DFT results

| compound | case | method | remark | stable charge state at the a-Al2O3 VBM [e] | stable charge state at the CBM of amorphous Al2O3 [e] |
|---|---|---|---|---|---|
| oxygen-vacancy–nitrogen complex near the interface of an amorphous Al2O3 film on amorphous SiO2 | 0.6 Å deep in a-Al2O3, measured from interface 1 | HISS | one site in one model; shallow levels aren't counted; includes a wider rearrangement of the stack | 2 | -1 |